DFT results

We ran PBEsol ΔSCF on r2SCAN+rVV10 geometries on a surface Co atom (bonded to 9 Co, and to Si and Br of the adsorbate; 0.2 Å above the adsorbate-free surface's top heavy atom) beside reacted SiBr4 (split into BrSi (on Co) and 3 × Br (on Co)) on bare Co(0001) (coverage 1.19 per nm²) (remark: its lab check passed, but had no case like this; other products may be lower; about the mean of a spin-split line) and found that its core-level Co 2p3/2 binding-energy shift (relative to the substrate's own line) is -0.25 eV.